First-principles data

compound & space group & system & theory & remark & result \\
\hline
MoY$_{3}$S$_{6}$ & R$\bar{3}$, No. 148 & - & SOGGA & not the ground state; doubtful: the cells may be in different spin or electronic states, so their differences needn't come from the stated change & density of states within about 0.4 eV of the Fermi level 0.347 states/eV per atom \\
L12 Ni$_{3}$Ge & - & at the lattice parameters of Mn$_{3}$Ge & DFT-LDA & - & magnetic moment 0.00 μB/atom \\
ZrCoNiZn & F222 & -3% biaxial strain in the (110) plane & DFT-LDA & - & density of states within about 0.2 eV of the Fermi level 0.643 states/eV per atom; mean Fermi velocity 3.679 10⁵ m/s \\
Mn$_{6}$CO$_{2}$ & P$\bar{3}$1m, No. 162 & under 10 GPa pressure & GGA-PBEsol & - & computed band gap 0.00 eV \\
TaRuCoGa & F-43m & +1% biaxial strain in the (111) plane & LDA (VWN) & - & magnetic moment 0.19 μB/atom \\
ZnHgV2O7 & C2 & C2 order with 33% unlike pairs & PET-MAD-S 1.6 (machine-learned potential) & - & highest zone-centre vibration of the computed cell 902.8 cm⁻¹; energy relative to the C2 order with 100% unlike pairs 28.43 meV/atom \\
InHf$_{2}$P & P6$_{3}$/mmc, No. 194 & (0001) plane strained biaxially by +1.5%, remaining dimensions unchanged & PET-OMAD-S (machine-learned potential) & - & energy relative to the unstrained cell 6.548 meV/atom; mean in-plane stress, positive in tension 3.245 GPa \\
Ruddlesden-Popper Ba2ZrO4 & I4/mmm & +3% shear strain between [001] and [100] & HSE & - & computed smallest direct gap 4.803 eV; energy relative to the unstrained cell 2.273 meV/atom; shear stress 1.441 GPa \\
Cr$_{2}$Y$_{2}$B$_{3}$ & C2/m, No. 12 & - & GGA-PBEsol & - & computed band gap 0.00 eV \\
CoMn$_{4}$Nb & F$\bar{4}$3m, No. 216 & - & PET-OMat-S (machine-learned potential) & without LO-TO splitting & highest zone-center phonon 320 cm-1 \\
BrI5Ir2 & Cm, No. 8 & - & HSE & doubtful: it includes the strain energy of another functional's geometry & formation energy -0.42 eV/atom \\
ordered Hf$_{0.75}$Zr$_{0.25}$O$_{2}$ & P$\bar{4}$m2, No. 115 & (110) plane strained biaxially by -3%, remaining dimensions unchanged & GGA-PBEsol & - & mean distance to the nearest neighbour 2.059 Å; shortest distance from Zr to its first shell of neighbours 2.067 Å; longest distance from Zr to its first shell of neighbours 2.067 Å \\
SnReTeS$_{2}$Se & Cm, No. 8 & biaxially strained by -1.5% in the (010) plane & HSE & - & density of states within about 0.4 eV of the Fermi level 0.278 states/eV per atom \\
MnCrSb$_{2}$O$_{8}$ & Cmmm, No. 65 & - & HSEsol & - & magnetic moment 0.58 μB/atom \\
Al$_{2}$Sr$_{6}$O & Fm$\bar{3}$m, No. 225 & at the lattice parameters of Sr$_{6}$In$_{2}$O & WC & - & density of states within about 0.2 eV of the Fermi level 1.232 states/eV per atom \\
MoOBr$_{2}$ & C2/m, No. 12 & under 6 GPa pressure & PBEsol+DMFT & - & largest lasting moment of a d shell in the paramagnet 0.211 μB; largest instantaneous moment of a d shell 1.712 μB; mass enhancement of the quasiparticles 1.238 \\
L12 Cu$_{3}$Ag & Pm$\bar{3}$m, No. 221 & - & GGA-PBEsol & - & volume 12.7 Å³/atom \\
GaAl3AsSb3 & P3m1 & +2% biaxial strain in the (10-10) plane & r²SCAN & - & volume 28.7 Å³/atom \\
V$_{2}$SnBaO$_{8}$ & P$\bar{3}$m1, No. 164 & - & GGA-PBEsol & - & volume 16.2 Å³/atom \\
Co$_{2}$PtAl$_{5}$ & I4/mmm, No. 139 & - & optPBE-vdW & - & lowest optical phonon at the zone centre (negative if imaginary) 39.09 cm⁻¹ \\
NaRuFeP2 & C2 & - & PET-OMat-S (machine-learned potential) & - & volume 14.7 Å³/atom \\
Sn$_{2}$Pb$_{3}$MgSe$_{6}$ & P3m1, No. 156 & uniaxial strain ∥ [11$\bar{2}$0]: +2% & r²SCAN & - & energy relative to the unstrained cell 1.983 meV/atom; uniaxial stress, positive in tension 1.171 GPa \\
Pd$_{3}$CoY$_{2}$ & R$\bar{3}$m, No. 166 & - & GGA-PBEsol & without LO-TO splitting & highest zone-center phonon 267 cm-1 \\
Cs$_{4}$Se$_{2}$TeS$_{3}$ & Cc, No. 9 & P1-ordered, unlike-pair fraction 62% & GGA-PBEsol & doubtful: a label or description may not fit the structure that was computed & energy relative to the P1 order with 75% unlike pairs -2.737 meV/atom \\